- HfSiO4 (hafnium silicate) (I4_1/amd), Ti–Al defect pair (Ti_{Hf}–Al_{Si}), Q = +1, S = 1, ~C1: r2SCAN on HSE06 geometries net spin on all the Al atoms -0.01 electrons, net spin on all the Hf atoms -0.03 electrons, net spin on all the O atoms 2.08 electrons, net spin on all the Si atoms -0.01 electrons, net spin on all the Ti atoms -0.03 electrons
- Si2N2O (Cmc21), Al on Si's site next to P on Si's site, charge +1, spin 1/2, about C1 symmetry: PBEsol on HSE06 geometries net spin on all the Al atoms 0.00 electrons, net spin on all the N atoms 0.90 electrons, net spin on all the O atoms 0.11 electrons, net spin on all the P atoms 0.00 electrons, net spin on all the Si atoms 0.00 electrons
- 4H-SiC (P63mc), Al on Si's site next to Mg on Si's site, 4H polytype, charge -1, spin 1, on the hexagonal site of Si and the quasi-cubic site of Si, about Cs symmetry: DD-PBE0 on HSE06 geometries net spin on all the Al atoms 0.01 electrons, net spin on all the C atoms 1.81 electrons, net spin on all the Mg atoms 0.11 electrons, net spin on all the Si atoms 0.07 electrons
- HfZrO4 (HZO) (Pc), W–Al defect pair (W_{Hf}–Al_{Zr}), polar orthorhombic phase, alternating Hf/Zr (001) layers, charge state +2, S = 1/2, approximately C1 symmetry: r2SCAN on HSE06 geometries net spin on all the Al atoms -0.01 electrons, net spin on all the Hf atoms -0.01 electrons, net spin on all the O atoms 1.03 electrons, net spin on all the W atoms 0.00 electrons, net spin on all the Zr atoms -0.01 electrons
- wurtzite AlN (P63mc), O on N's site next to O on N's site, charge +1, spin 1/2, about Cs symmetry: PBEsol on HSE06 geometries (remark: this charge is never the stable one) net spin on all the Al atoms 0.56 electrons, net spin on all the N atoms 0.26 electrons, net spin on all the O atoms 0.18 electrons
- C (carbon) (Fd-3m), Al–vacancy pair (V_{C}–Al_{C}), net charge 0, electron spin 1/2, roughly Cs local symmetry: r2SCAN on HSE06 geometries net spin on all the Al atoms 0.02 electrons, net spin on all the C atoms 0.98 electrons
- cassiterite (tin dioxide), N–Al defect pair (N_{O}–Al_{Sn}), -1 charge state, S = 1/2, near-C2v symmetry: DD-PBE0 on HSE06 geometries net spin on all the Al atoms -0.01 electrons, net spin on all the N atoms 0.94 electrons, net spin on all the O atoms 0.08 electrons, net spin on all the Sn atoms -0.01 electrons
- α-quartz SiO2 (P3221), Al on Si's site next to Zr on Si's site, charge 0, spin 1/2, about C1 symmetry: DD-PBE0 on HSE06 geometries (remark: HSE06, which gave the structure, may spread the hole too far) net spin on all the Al atoms -0.01 electrons, net spin on all the O atoms 1.02 electrons, net spin on all the Si atoms 0.00 electrons, net spin on all the Zr atoms 0.00 electrons
- diamond cubic silicon, Au–Al defect pair (Au_{Si}–Al_{Si}), defect charge 0, total spin 1, approximate point group C3v: r2SCAN on HSE06 geometries (remark: the ground state is unsure) net spin on all the Al atoms 0.03 electrons, net spin on all the Au atoms 0.29 electrons, net spin on all the Si atoms 1.69 electrons
- α-alumina (R-3c), Rh substitutional on Al, -3 charge state, S = 1/2, symmetry close to C1: PBEsol on HSE06 geometries (remark: this charge is never the stable one) net spin on all the Al atoms 0.01 electrons, net spin on all the O atoms 0.21 electrons, net spin on all the Rh atoms 0.78 electrons
- zircon-type ZrSiO4, Y–Al defect pair (Y_{Zr}–Al_{Si}), net charge -1, electron spin 1/2, roughly Cs local symmetry: HSE06 net spin on all the Al atoms 0.00 electrons, net spin on all the O atoms 1.02 electrons, net spin on all the Si atoms 0.00 electrons, net spin on all the Y atoms 0.00 electrons, net spin on all the Zr atoms -0.01 electrons
- C-type yttrium oxide, H–Al defect pair (H_{i}–Al_{Y}), q = +2, S = 1/2, 6-fold coordinated Y site with a mean O–Y distance of 2.28 Å, approximate C1 symmetry: DD-PBE0 on HSE06 geometries net spin on all the Al atoms -0.01 electrons, net spin on all the H atoms 0.00 electrons, net spin on all the O atoms 1.03 electrons, net spin on all the Y atoms -0.03 electrons
- monoclinic zirconia, C–Al defect pair (C_{O}–Al_{Zr}), q = +2, S = 1/2, 3-fold coordinated O site with a mean Zr–O distance of 2.09 Å, approximate C1 symmetry: PBEsol on HSE06 geometries net spin on all the Al atoms 0.03 electrons, net spin on all the C atoms 0.46 electrons, net spin on all the O atoms 0.30 electrons, net spin on all the Zr atoms 0.21 electrons
- quartz-type germanium dioxide, N–Al defect pair (N_{O}–Al_{Ge}), +1 charge state, S = 1/2, symmetry close to C1: r2SCAN on HSE06 geometries net spin on all the Al atoms 0.00 electrons, net spin on all the Ge atoms 0.01 electrons, net spin on all the N atoms 0.66 electrons, net spin on all the O atoms 0.33 electrons
- monoclinic hafnium oxide (P2_1/c), Y–Al defect pair (Y_{Hf}–Al_{Hf}), -1 charge state, S = 1/2, symmetry close to C1: DD-PBE0 on HSE06 geometries (remark: this charge is never the stable one) net spin on all the Al atoms -0.01 electrons, net spin on all the Hf atoms -0.02 electrons, net spin on all the O atoms 1.02 electrons, net spin on all the Y atoms 0.01 electrons
- h-boron nitride (P6_3/mmc), Be–Al defect pair (Be_{B}–Al_{B}), experimental lattice parameters, defect charge +1, spin state S = 1, approx. C1: r2SCAN on HSE06 geometries net spin on all the Al atoms 0.00 electrons, net spin on all the B atoms -0.06 electrons, net spin on all the Be atoms 0.00 electrons, net spin on all the N atoms 2.06 electrons